* Zr₃Mn₂Zn [#123], (110)-oriented surface, 6.8 Å thick film: DFT-PBEsol surface energy 2.0 J/m²
* Ag₂CuAl₂ [#160], (112̄0)-oriented surface, 4.3 Å thick film: DFT-PBEsol surface energy 1.3 J/m²
* MgYAu₂ [#123], (110)-oriented surface, 4.8 Å thick film: DFT-r2SCAN surface energy 0.9 J/m²
* CoPt₂ [#141], (110)-oriented surface, 5.4 Å thick film: PET-OMat-S (machine-learned potential) surface energy 2.0 J/m²
* CsZnBr₃ [#12], (110)-oriented surface, 7.7 Å thick film: DFT-PBEsol surface energy 0.1 J/m²
* scheelite-type CaMoO4 [I41/a], (001) surface, 5.7 Å film: DFT-PBEsol surface energy 0.4 J/m²
* TiNi2Cu [P4/mmm], (110) surface, 6.4 Å film: DFT-PBEsol surface energy 2.0 J/m²
* ScZrSnC [#187], (112̄0)-oriented surface, 8.3 Å thick film: DFT-HSE06 (remark: doubtful: it includes the strain energy of another functional's geometry) surface energy 1.9 J/m²
* LaTeO₄F [#12], (110)-oriented surface, 11.8 Å thick film: DFT-HSE06 surface energy 0.5 J/m²
* Bi₃AsTe₃ [#11], (010)-oriented surface, 10.8 Å thick film: DFT-PBEsol surface energy 0.4 J/m²
* BaSrMgPd [#160], (112̄0)-oriented surface, 9.1 Å thick film: DFT-r2SCAN surface energy 0.5 J/m²
* Fe₅Ir [#123], (101)-oriented surface, 10.7 Å thick film: DFT-r2SCAN surface energy 2.6 J/m²